hexagonal Fe3Zn2Ge [#191] | r²SCAN | formation energy 0.09 eV per atom
P4O6 [P21/m] | r²SCAN+D4 | formation energy -1.61 eV per atom [experimental value: formation enthalpy -1640 kJ/mol (monoclinic, 298 K)]
cubic PbVO3 [Pm-3m] | r²SCAN | formation energy -2.08 eV per atom
trigonal ordered LiBa0.5Sr0.5P [#164] | r²SCANh | formation energy -1.15 eV per atom
tetragonal HfRe2B2C [#123] | r²SCAN | formation energy -0.03 eV per atom
orthorhombic Zr3ON3Br [#63] | r²SCAN+rVV10 | formation energy -2.19 eV per atom
triclinic NbICl [#2] | r²SCAN+rVV10 | formation energy -0.91 eV per atom
KVF3 [C2221] | r²SCAN+U | formation energy -3.03 eV per atom